1. TiMg$_4$Ge$_3$As$_8$ (P-4): r2SCAN shear modulus 23 GPa, Young's modulus 60 GPa
2. SnPtI$_6$ (R-3), (01-12) surface plane: r²SCAN+rVV10 surface energy 0.22 J/m2
3. NiMgY$_2$O$_6$ (P2$_1$/c): r²SCAN+U bulk modulus 181 GPa
4. ScLuCl$_6$ (R-3): HSE06 computed least direct gap 5.19 eV
5. Ni$_4$As$_3$P$_2$ (P-6m2): r2SCAN shear modulus 53 GPa, Young's modulus 141 GPa
6. VTi$_3$C$_3$N (Pm-3m), (1 0 0) surface plane: r2SCAN surface energy 1.55 J/m2
7. tin monosulfide (SnS) (P2$_1$3), (3 1 0) surface plane: r²SCAN+rVV10 surface energy 0.44 J/m2
8. FeAl (P4/mmm), (101) surface: r2SCAN work function 4.67 eV
9. Li$_2$Mg(CO$_3$)$_2$·2H$_2$O (P2$_1$/c): r²SCAN+rVV10 bulk modulus 59 GPa
10. Ga$_2$Pt$_4$Cr (P2/m): r2SCAN magnetic moment 0.00 μB/atom
11. indium(I) selenide (In$_2$Se) (P-3m1), (01-11) surface plane: r²SCAN+rVV10 surface energy 0.39 J/m2
12. MoW$_2$Ta (Pmma), (1 1 2) surface plane: r2SCAN work function 4.72 eV